Calculated properties

At the r²SCAN+rVV10 level, a top Zr atom (originally bonded to 6 O) carrying 3 acac (the surface has 3 H on its O atoms) on clean (-111)-oriented slab of monoclinic ZrO2 (1.33 nm² cell) (remark: a state may be metastable; crowded by its periodic images) shows a Bader charge of the Zr atom of 2.68 e, a total Bader charge of the ligands of -2.18 e, an outward displacement of the Zr atom of 1.83 Å, a length of the Zr atom's shortest bond to the surface of 1.94 Å and a number of the Zr atom's remaining bonds to the surface of 3.